Simulation summary

α-cristobalite SiO2(101) surface with 4.9 single silanol groups per nm², band of the bend of OH bonded to Ru and Si (one mode per cell) at the reacting site before the step O-Ru(C5H5)* + H2O → O-Ru(OH)* + CpH (earlier: RuCp2 binds at O-H and loses Cp as CpH), 1.6 nm² cell / DFT (PBEsol) (remark: not checked against measurements) / infrared intensity (per cell, field normal to the surface): 7.5 km/mol
InGaZnO4 (amorphous, surface OH: 6.9 nm⁻²), band of the O-H stretch of weakly hydrogen-bonded OH bonded to Ga and W (one mode per cell) at the reacting site after the step O-WF5* + H2O → O-WF4(OH)* + HF (earlier: WF6 binds at O-H and loses F as HF), 1.2 nm² cell / DFT (PBEsol) (remark: not checked against measurements; one small patch, and a learned potential made the glass; the product may have lower forms; rough, from few k-points) / infrared intensity (per cell, summed over both in-plane directions): 42 km/mol
β-Si3N4(0001) with NH2 and NH coverages of 6.0 and 6.0 nm⁻², band of the C-H stretch of CH3 bonded to N (one mode per cell) at the reacting site after the step N-Hf(NH2)(NEtMe)2* + NH3 → N-Hf(NH2)2(NEtMe)* + HNEtMe (earlier: Hf(NEtMe)4 binds at N-H and loses NEtMe as HNEtMe, then NH3 replaces the grafted group's NEtMe with NH2, releasing HNEtMe), 1.5 nm² cell / rev-vdW-DF2 (remark: not checked against measurements; the product may have lower forms) / infrared intensity (per cell, field normal to the surface): 54 km/mol
bare Ir(111), band of the symmetric Ir-O stretch of OH bonded to two Ir (one mode per cell) at the reacting site before the step OH* → O* + H* (earlier: OH is adsorbed alone), 1.0 nm² cell / rev-vdW-DF2 (remark: not checked against measurements) / infrared intensity (per cell, field normal to the surface): 5.3 km/mol
bare (110)-oriented Mo, band of the antisymmetric C-H stretch of CH3 bonded to N (2 modes per cell) at the reacting site after the step NMe2* → MeN=CH2* + H* (earlier: NMe2 is adsorbed alone), 1.1 nm² cell / r2SCAN+rVV10 (remark: not checked against measurements; the product may have lower forms) / infrared intensity (per cell, field normal to the surface): 5.1 km/mol
clean AlN(10-10) slab, band of the symmetric Si-C stretch of CH3 bonded to Si (mixed with the antisymmetric Al-N stretch of N bonded to three Al and Si; the lower in wavenumber of 2 such; one mode per cell) at the reacting site after the step SiMe3(NMe2) → SiMe3* + NMe2*, 0.9 nm² cell / rev-vdW-DF2 (remark: not checked against measurements; the product may have lower forms) / infrared intensity (per cell, field normal to the surface): 7.7 km/mol
Ru(0001) covered by a quarter monolayer of hcp-hollow O in a (2×2) structure, band of the C-H stretch of CH3 bonded to N (the 3rd highest in wavenumber of 4 such; one mode per cell) at the reacting site after the step Hf(NMe2)4 → Hf(NMe2)3* + NMe2*, 1.0 nm² cell / DFT (PBEsol) (remark: not checked against measurements; the product may have lower forms) / infrared intensity (per cell, field normal to the surface): 4.3 km/mol
hydroxylated m-HfO2(-111) with 2.3 terminal and 2.3 bridging OH groups per nm², band of the bend of CH bonded to two C and Hf (mixed with the bend of OH bonded to two Hf; the 6th highest in wavenumber of 6 such; 7 modes per cell) at the reacting site after the step O-H* + HfCp2Cl2 → O-Hf(C5H5)2Cl* + HCl, 1.3 nm² cell / r2SCAN+rVV10 (remark: not checked against measurements; the product may have lower forms) / infrared intensity (per cell, field normal to the surface): 160 km/mol
otherwise H-terminated Si(110), band of the Si-Si stretch of SiH3 bonded to Si (mixed with the Si-Si stretch of SiH2 bonded to two Si; motion of the slab's own bonds; one mode per cell) at the reacting site before the step Si2H5* → SiH* + SiH4(g) (at two bonded surface atoms (Si-Si2H5 and Si-H)), 1.3 nm² cell / DFT (PBEsol) (remark: not checked against measurements; less sure, as it couples to atoms that were held) / infrared intensity (per cell, field normal to the surface): 0.4 km/mol
hydroxyl-terminated α-Al2O3(0001) (15.3 μ-OH/nm²), band of the bend of OH bonded to two Al (the highest in wavenumber of 3 such; one mode per cell) at the reacting site after the step O-H* + SiPh(OMe)3 → O-SiPh(OMe)2* + MeOH, 1.4 nm² cell / r2SCAN+rVV10 (remark: not checked against measurements; the product may have lower forms) / infrared intensity (per cell, field normal to the surface): 0.0 km/mol
H-covered 3C-SiC(001)-2×1, band of the bend of SiH bonded to two C and Si (the higher in wavenumber of 2 such; one mode per cell) at the reacting site after the step CH3(g) + H* → CH4(g) (at a surface Si atom), 1.5 nm² cell / r2SCAN+rVV10 (remark: not checked against measurements; the product may have lower forms; less sure, as it couples to atoms that were held) / infrared intensity (per cell, field normal to the surface): 0.0 km/mol
bare (111)-oriented Rh, band of the antisymmetric deformation of CH3 bonded to Si (mixed with the umbrella of CH3 bonded to N; 6 modes per cell) at the reacting site after the step SiMe3(NMe2) → SiMe3* + NMe2*, 1.0 nm² cell / rev-vdW-DF2 (remark: not checked against measurements; the product may have lower forms) / infrared intensity (per cell, field normal to the surface): 0.4 km/mol